When In4PAsSb2 (Cm) (+1% biaxial strain in the (001) plane) is calculated with GGA-PBEsol (remark: doubtful), the DOS near EF (about ±0.2 eV) is 0.038 states/eV per atom. When hexagonal Mo1 S4 Ta1 (No. 187) ((0001) plane strained biaxially by -1.2%) is calculated with GGA-PBE, the DOS near EF (about ±0.2 eV) is 0.384 states/eV per atom. When cubic Au4 In1 P1 (No. 216) is calculated with WC (remark: doubtful), the DOS near EF (about ±0.2 eV) is 0.390 states/eV per atom. When Sr2RuSnO6 (C2/m) is calculated with SCAN, the DOS near EF (about ±0.2 eV) is 0.411 states/eV per atom, the degree of spin polarisation around EF is -100 % and the largest atomic spin magnetic moment is 1.431 Bohr magnetons. We ran PBE+D3 on HgInSSe (P-6m2) and found that its DOS near EF (about ±0.2 eV) is 0.266 states/eV per atom and its mean carrier speed at the Fermi energy is 7.542 10⁵ m/s. When tetragonal Fe1 La2 O6 Ti1 (No. 123) is calculated with SCAN, the DOS near EF (about ±0.2 eV) is 0.275 states/eV per atom and the degree of spin polarisation around EF is -46.03 %. When monoclinic Mn1 O2 S2 V1 (No. 6) (pressure: 4 GPa) is calculated with GGA-PBEsol, the DOS near EF (about ±0.2 eV) is 0.594 states/eV per atom, the degree of spin polarisation around EF is -37.54 % and the largest atomic spin magnetic moment is 2.257 Bohr magnetons. When Ca2Ge (P63/mmc) is calculated with LAK, the DOS near EF (about ±0.2 eV) is 0.057 states/eV per atom.